Simulation summary

* NiCuNa2O4 [P-1]: r2SCAN+U largest atom-resolved magnetic moment 1.00 μ_B, saturation magnetisation μ_0M_s 0.00 T, min(E_non-FM) − E_FM -1 meV per magnetic atom
* Fe2S3 [Cmc21]: r2SCAN+rVV10 largest atom-resolved magnetic moment 3.31 μ_B, saturation magnetisation μ_0M_s 0.00 T, min(E_non-FM) − E_FM -573 meV per magnetic atom
* CoRuF8 [P-1]: DFT (r2SCAN) (remark: the magnetic order is undecided) largest atom-resolved magnetic moment 2.82 μ_B, saturation magnetisation μ_0M_s 0.00 T, min(E_non-FM) − E_FM -19 meV per magnetic atom
* double perovskite WCrCa2O6: DFT (r2SCAN) largest atom-resolved magnetic moment 2.19 μ_B, saturation magnetisation μ_0M_s 0.21 T, Fermi-level spin polarization magnitude 100 %, min(E_non-FM) − E_FM 72 meV per magnetic atom
* MnTeO3 [R3c]: r2SCAN+rVV10 largest atom-resolved magnetic moment 4.12 μ_B, saturation magnetisation μ_0M_s 0.00 T, min(E_non-FM) − E_FM -28 meV per magnetic atom
* AlMnIr2 [Cmcm]: DFT (r2SCAN) largest atom-resolved magnetic moment 3.77 μ_B, saturation magnetisation μ_0M_s 0.00 T, Fermi-level spin polarization magnitude 0.0 %, min(E_non-FM) − E_FM -38 meV per magnetic atom
* TiCa2F6 [P-3m1]: DFT (r2SCAN) largest atom-resolved magnetic moment 1.44 μ_B, saturation magnetisation μ_0M_s 0.00 T, min(E_non-FM) − E_FM -4 meV per magnetic atom
* Ti2CsCl7 [P21/m]: r2SCAN+rVV10 largest atom-resolved magnetic moment 0.74 μ_B, saturation magnetisation μ_0M_s 0.00 T
* Mn2K3Br7 [P63]: r2SCAN+U+rVV10 (remark: the magnetic order is undecided) largest atom-resolved magnetic moment 4.56 μ_B, saturation magnetisation μ_0M_s 0.15 T, min(E_non-FM) − E_FM -7 meV per magnetic atom
* CrFe3O6 [R32]: r2SCAN+U largest atom-resolved magnetic moment 3.93 μ_B, min(E_non-FM) − E_FM -197 meV per magnetic atom
* AgCo3CrS5 [R3m]: DFT (r2SCAN) largest atom-resolved magnetic moment 2.74 μ_B, saturation magnetisation μ_0M_s 0.00 T, min(E_non-FM) − E_FM -122.6 meV per magnetic atom
* Cs2NaVCl6 [Fm-3m]: r2SCAN+U+rVV10 (remark: the magnetic order is undecided) largest atom-resolved magnetic moment 1.75 μ_B, saturation magnetisation μ_0M_s 0.09 T, min(E_non-FM) − E_FM 0.0 meV per magnetic atom